Calculated properties

Q: What does r²SCAN give for tetragonal Ba2ErO3Br [P4/nmm, tetragonal] (non-spin-polarized)?
A: The ρ_calc is 6.44 g/cm3.

Task: estimate the r²SCAN result for monoclinic Cu2HfSe3 [Cc, monoclinic].
Answer: ρ_calc 6.56 g/cm3, signed distance to the hull of all other phases (positive above) 150 meV atom⁻¹ and cohesive energy (E_coh) 4.35 eV atom⁻¹

Q: What does r²SCAN give for tetragonal hafnium monosulfide [P4/nmm, tetragonal]?
A: The ρ_calc is 9.97 g/cm3, the signed distance to the hull of all other phases (positive above) is 236 meV atom⁻¹, the cohesive energy (E_coh) is 6.11 eV atom⁻¹ and the DOS at the Fermi level is 0.30 per eV per atom.

Task: estimate the r2SCAN+rVV10 result for BaSn3O4 [P-62c].
Answer: ρ_calc 6.10 g/cm3, signed distance to the hull of all other phases (positive above) 48 meV atom⁻¹ and cohesive energy (E_coh) 4.92 eV atom⁻¹

Q: What does r²SCAN give for cubic Ti3Zn3O [Fd-3m, cubic]?
A: The ρ_calc is 6.38 g/cm3, the signed distance to the hull of all other phases (positive above) is -14 meV atom⁻¹, the cohesive energy (E_coh) is 4.08 eV atom⁻¹ and the DOS at the Fermi level is 0.63 per eV per atom.

Task: estimate the r2SCAN+rVV10 result for tetragonal Er2CuAl [P4/mmm, tetragonal].
Answer: ρ_calc 8.43 g/cm3, signed distance to the hull of all other phases (positive above) 28 meV atom⁻¹ and DOS at the Fermi level 0.61 per eV per atom

Task: estimate the r2SCAN+rVV10 result for hexagonal Ni2SnTe2 [P6_3/mmc, hexagonal].
Answer: ρ_calc 7.90 g/cm3, signed distance to the hull of all other phases (positive above) -28 meV atom⁻¹, cohesive energy (E_coh) 3.94 eV atom⁻¹ and DOS at the Fermi level 0.61 per eV per atom

Task: estimate the r²SCAN result for afwillite (Ca3Si2O6(OH)2·2H2O).
Answer: ρ_calc 2.67 g/cm3, signed distance to the hull of all other phases (positive above) -3 meV atom⁻¹ and cohesive energy (E_coh) 5.11 eV atom⁻¹
In experiments on Ca3Si2O6(OH)2·2H2O (Cc), the density is 2.65 g/cm³ (afwillite, calculated from X-ray cell).